DFT results

tetragonal CaAu$_{4}$Cd$_{2}$ [I4/mmm, No. 139]
functional: r2SCAN
absorption of a small sphere in water (400 to 700 nm): 20 μm²/μm³
absorption of a small sphere in water (700 to 1350 nm): 4.3 μm²/μm³

cubic Li$_{3}$Cu$_{4}$F$_{12}$ [Im$\bar{3}$, No. 204]
functional: HSE06
theoretical band gap: 1.00 eV

rhombohedral Zr$_{4}$RhCu$_{3}$ [R$\bar{3}$m, No. 166]
functional: r2SCAN
width of hyperbolic range: 0.00 eV
mean interband ε2 from 800 to 2500 nm: 51

triclinic CuGaI$_{2}$Br$_{2}$ [P1, No. 1]
functional: r2SCAN+rVV10
field gradient Vzz (Cu): -0.70 ×10²¹ V/m²
field gradient's asymmetry (Cu): 0.13
quadrupole coupling size (Cu): 3.71 MHz
highest NQR line (Cu): 1.86 MHz
field gradient Vzz (Ga): 0.54 ×10²¹ V/m²
field gradient's asymmetry (Ga): 0.52

tetragonal RbNa$_{2}$NbO$_{4}$ [I$\bar{4}$2m, No. 121]
functional: r2SCAN+SOC
valence spin splitting: 8 meV
conduction spin splitting: 0.00 meV

monoclinic Na$_{3}$Cd$_{2}$PtO$_{6}$ [C2/m, No. 12]
functional: r2SCAN
site moments (Pt): 0.30 μB

tetragonal Li$_{2}$CeMoO$_{4}$ [I$\bar{4}$m2, No. 119]
functional: HSE06
theoretical least direct gap: 2.36 eV

hexagonal ordered Rb$_{2}$K$_{0.5}$Na$_{0.5}$Bi [P$\bar{6}$m2, No. 187]
functional: HSE06
theoretical least direct gap: 0.37 eV
theoretical band gap with spin-orbit coupling: 0.00 eV

AgBiCaF6 [P42nm, no. 102]
functional: GW (G0W0@r2SCAN)
theoretical least direct gap: 6.77 eV
quasiparticle weight at valence top: 0.79
quasiparticle weight at conduction bottom: 0.85
theoretical band gap with spin-orbit coupling: 6.11 eV
theoretical least direct gap with spin-orbit coupling: 6.14 eV

K2FeCl2F2 [C2/m]
functional: r2SCAN+U
electrons per atom (filled shells, K 3p): 6.0
band centre from the valence band top (filled shells, K 3p): -12.41 eV
electrons per atom (filled shells, Fe 3d): 6.2
band centre from the valence band top (filled shells, Fe 3d): -3.12 eV
electrons per atom (filled shells, Cl 3p): 5.7
band centre from the valence band top (filled shells, Cl 3p): -2.63 eV

rhombohedral Sc$_{4}$Ir$_{3}$Zn [R$\bar{3}$m, No. 166]
functional: r2SCAN
volume: 16.9 Å³ per atom

rhombohedral Sr$_{6}$ScGa(BO$_{3}$)$_{6}$ [R$\bar{3}$, No. 148]
functional: r2SCAN
quadrupole coupling size (Sc): 7.95 MHz
highest NQR line (Sc): 1.70 MHz
field gradient Vzz (Ga): 0.28 ×10²¹ V/m²
field gradient's asymmetry (Ga): 0.00
quadrupole coupling size (Ga): 1.16 MHz
highest NQR line (Ga): 0.578 MHz